Formula; Space group; Theory; Result
NbCeTlO5; C2/c; r²SCAN; "electron occupation of the 4f subshell per cerium atom 0.9; centroid of the occupied Ce 4f PDOS (E_VBM = 0) -1.23 eV; electron occupation of the 4d subshell per niobium atom 2.6; centroid of the occupied Nb 4d PDOS (E_VBM = 0) -3.19 eV; electron occupation of the 2p subshell per oxygen atom 4.7; centroid of the occupied O 2p PDOS (E_VBM = 0) -1.97 eV"
Al5Ag2Y; Immm; r²SCAN; "electron occupation of the 4d subshell per yttrium atom 2.1; Y 4d-band center vs. E_F (occupied states) -2.48 eV; electron occupation of the 4d subshell per silver atom 9.7; Ag 4d-band center vs. E_F (occupied states) -6.55 eV; electron occupation of the 3p subshell per aluminum atom 2.3; Al 3p-band center vs. E_F (occupied states) -3.91 eV"